At the r²SCAN+rVV10 level, a surface Al atom (bonded to 5 O, and to Cl of the adsorbate; 1.7 Å below the adsorbate-free surface's top heavy atom; one of 2 alike) beside the adsorbed product of the step O-H* + HfCl4 → O-HfCl3* + HCl on hydroxylated α-Al₂O₃(11̄02) (4.1 terminal OH/nm², 4.1 bridging OH/nm²) (coverage 0.82 per nm²) (remark: the product may have lower forms) shows a shortest bond length Al-O of 1.77 Å, a longest bond length Al-O of 1.99 Å and a bond length Al-Cl (to the adsorbate) of 2.39 Å.